Simulation summary

DFT (r2SCAN) run on TaMn₃ in P3m1, Mo(Ta) center (next to 13 Mn and 3 Ta), 1 in 9 (remark: not the ground state) finished: density of states within about 0.4 eV of the Fermi level = 0.899 states/eV per atom, spin polarisation near the Fermi level = 29.63 %, net spin moment of the cell = 36.78 μB, largest spin moment on one atom = 3.431 μB